Calculated properties

## monoclinic HfO2 (P21/c), Cu on Hf's site, charge -2, 1 unpaired electron, Cu relaxed off the site, no free-carrier scattering, averaged over directions
HSE06 (partly with r²SCAN force constants) + T-matrix and Boltzmann transport results
remark: the same calculation in r2SCAN missed its lab check on dopants that give free carriers; the defect's scattering is probably a little low; leaves out scattering by the defect's spin or reorientation; the host's anharmonic force constants fit less well than usual
n$_{defect}$ for a 10% reduction in κ$_{L}$ at 300 K: 4e+19 cm⁻³
n$_{defect}$ for a 50% reduction in κ$_{L}$ at 300 K: 6e+20 cm⁻³

## 4H-SiC (P6$_{3}$mc), Ru interstitial (Ru$_{i}$), 4H polytype, charge +1, spin 1/2, about Cs symmetry, nucleus: C with 4 Si at 1.84 to 2.02 Å and 1 Ru at 2.21 Å, 2.21 Å from the atom with the most spin
r²SCAN on HSE06 geometries results
N↑ − N↓ in the atom's Voronoi cell: 0.031 electrons

## Ge(100)-(2×1), with one OH and one H on each dimer, and every OH on the same side of the row, C atom (in C4H10AlO; bonded to H, O and 2 C) of the adsorbed product of the step O-H* + AlMe2(OiPr) → O-AlMe(OiPr)* + CH4, coverage 0.78 per nm²
HSE06 ΔSCF on r²SCAN+rVV10 geometries results
remark: its lab check passed, but had no case like this; the product may have lower forms
C 1s BE (vs. E$_{vac}$ of the adsorbate-free surface, one-point calibration to experiment): 290.66 eV

## GaN, Sn-Mn pair (SnGa–MnGa), spin-polarized, total moment 4 μB at charge state +1 and 5 μB at charge state 0
HSE06 + one-dimensional multiphonon theory results
remark: other routes probably dominate; such values missed their lab check badly, and real capture can be far faster
σ$_{n}$(T = 300 K) for direct multiphonon capture of an electron at a defect of charge +1: 1.8e-19 cm²
σ$_{n}$(T = 150 K) for direct multiphonon capture of an electron at a defect of charge +1: 1e-19 cm²
σ$_{n}$(T = 450 K) for direct multiphonon capture of an electron at a defect of charge +1: 5.5e-19 cm²
electron trapping coefficient at 300 K via direct multiphonon emission, trap charge state +1 prior to capture: 4.8e-12 cm³/s
E$_{σ}$ for electron capture near 300 K, initial charge state q = +1: 0.05 eV

## cubic Mo (Im-3m), random substitution of molybdenum by palladium, 12.0 defects per 100 lattice sites, static lattice, directionally averaged
LDA + Kubo-Greenwood on PBEsol geometries results
electrical resistivity in the T → 0 limit: 55.7 uOhm cm
residual electrical resistivity normalized by defect concentration: 4.6 μΩ cm per % of sites

## Y$_{3}$Al$_{5}$O$_{12}$ garnet, Pb on the Al site (PbAl), substitutional site 16a, coordination number 6 with O ligands, mean bond length at the site 1.92 Å
DFT (r2SCAN) results
lead Bader net charge at a total defect charge of +1: 2.25 e
lead Bader net charge at a total defect charge of -1: 1.33 e

## reactant-side complex (gas-phase protolysis, RhCl2F + HF → RhClF2 + HCl), triplet electronic state
ωB97X-D3(BJ) results
d(H–Cl) for the bond formed by the reaction: 2.38 Å
Mayer bond order for the hydrogen–chlorine bond established in the course of the reaction: 0.07

## α-cristobalite SiO$_{2}$(101) slab bearing 4.9 single silanols (≡Si-OH) per square nanometer of surface, band of the Si-O stretch of OH bonded to Si (mixed with the motion of the slab's own bonds; the higher in wavenumber of 2 such; 2 modes per cell) at the reacting site before the step O-HfCl3* + N2H4 → O-HfCl2(NHNH2)* + HCl (earlier: HfCl4 binds at O-H and loses Cl as HCl), supercell cross-section 1.6 nm²
rev-vdW-DF2 results
remark: not checked against measurements
IR intensity per cell with the field normal to the surface: 2.8 km/mol

## amorphous InGaZnO$_{4}$ with a low mass density of 5.24 g cm⁻³, In atom (neighbours O at 2.04, 2.11, 2.16 and 2.51 Å; nearest metal Zn at 3.05 Å; 1.94 Å from the defect) with the most spin in its sphere at an O vacancy with one H 4.1 Å away (charge 0; as H on metal; the missing O was bonded to 2 In and 1 Zn; the metals nearest to the vacant site are In at 1.8 Å, In at 1.9 Å, Zn at 2.2 Å, Zn at 2.5 Å and In at 3.5 Å)
DFT (r2SCAN) results
remark: a learned potential made the glass; this form is never the stable one in HSE06
s contribution to the local spin moment in the PAW sphere: 0.086 electrons
p component of the local spin magnetization in the PAW sphere: 0.063 electrons
net spin of d character in the atom's projector augmented-wave sphere: 0.010 electrons

## CH$_{2}$F$_{2}$ on Rh(100)
rev-vdW-DF2 results
remark: this method missed its lab check
binding energy to the surface (negative if bound): -0.22 eV
E$_{form}$ (ref. HF(g), CH$_{4}$(g), H$_{2}$(g)): 1.48 eV

## bare iridium (111) substrate, band of the bend of CH bonded to two C and Ir (mixed with the C-C stretch of CH bonded to two C and Ir; skeletal bend at CH bonded to two C and Ir; the 5th highest in wavenumber of 6 such; one mode per cell) at the reacting site after the step Pt(MeCp)Me3 → Pt(MeCp)Me2* + Me*, supercell cross-section 1.0 nm²
rev-vdW-DF2 results
remark: not checked against measurements; other bonds also changed, which the equation doesn't show; the product may have lower forms
IR intensity per cell with the field normal to the surface: 0.6 km/mol

## Si(100)-2×1 with the dangling bond of every dimer atom saturated by one F, etch step (*Si)2(*SiF)SiF + Cl2(g) → (*Si)2SiClF + *SiClF (Cl2 breaking the Si-Si dimer bond), supercell cross-section 1.18 nm²
HSE06-D3(BJ)//r²SCAN+rVV10 results
remark: its k-points omit Γ, so the gap may be too wide; the molecule's second half may instead land elsewhere or escape
computed thin-slab band gap including surface states with the products adsorbed: 1.92 eV

## amorphous In-Ga-Zn-O (In:Ga:Zn = 2:1:3), Zn atom (bonded to 4 O; 3.72 Å from the defect) at interstitial H (charge +1; as a hydroxyl; nearest metals Zn at 2.2 Å, Zn at 2.4 Å, Zn at 2.4 Å, Zn at 2.5 Å and Zn at 3.2 Å)
DFT (r2SCAN) results
remark: not checked against measurements; a learned potential made the glass; includes a lasting rearrangement of the glass; without the cell's charged background, about 0.2 eV higher per unit of positive charge; with the core hole its sign may differ
initial-state Zn 1s binding energy relative to the average for zinc in the defect-free film: -0.41 eV
Zn 1s binding energy shift in the initial-state approximation, relative to the same atom without the defect: -0.06 eV

## Ca,W-codoped polar orthorhombic HfO$_{2}$ (Pca2₁) with 6.25% Ca and 6.25% W on the cation sites, stress-free, single Hf$_{28}$Ca$_{2}$W$_{2}$O$_{64}$ special quasirandom structure, collective polarization reversal through the nonpolar tetragonal intermediate
DFT-LDA results
remark: not checked against measurements
polarisation switching barrier: 49.1 meV per formula unit
total energy change on polarization reversal with the dopant configuration frozen: -8.6 meV per formula unit
half of the polarisation reversal 2P_s along the c-axis: 56.2 μC cm⁻²

## aqueous cleavage of the Ge-Ge bond of GeH3-GeH3 (a cluster model of germanium) by OH⁻ with N(CH3)4⁺, 3 additional explicit water molecules, 1 M preassociated etchant, direct pathway without adduct formation
ωB97M-V/SMD//B3LYP-D4 results
remark: this method missed its lab check; a structure keeps a stray imaginary mode; ωB97M-V's barriers for Ge and SiGe are far above those from measured etch rates
gas-phase electronic component of the free-energy barrier at 25 °C: 20.1 kJ/mol
solvation contribution to the Gibbs free energy of activation (implicit solvent, 25 °C): 35.8 kJ/mol
zero-point correction to the Gibbs free energy barrier at 25 °C: -5.0 kJ/mol
thermal enthalpy contribution to ΔG‡ at 25 °C: 0.4 kJ/mol
activation entropy term −TΔS‡ at 25 °C: 48.4 kJ/mol

## monoclinic Ga$_{2}$O$_{3}$, Fe-F pair (FeGa–FO), charge 0, spin 2, on the O site with 3 Ga at a mean 1.91 Å and the Ga site with 6 O at a mean 2.00 Å, about C1 symmetry, nucleus: Ga with 4 O at 1.81 to 1.86 Å, 3.37 Å from the atom with the most spin
PBEsol on HSE06 geometries results
⁶⁹Ga quadrupolar coupling constant C$_{Q}$: 16.9 MHz
N↑ − N↓ in the atom's Voronoi cell: 0.007 electrons